Simulation summary

Ca2CuInO3S (P4/nmm)
functional: DFT-r2SCAN
calculated band gap: 1.2 eV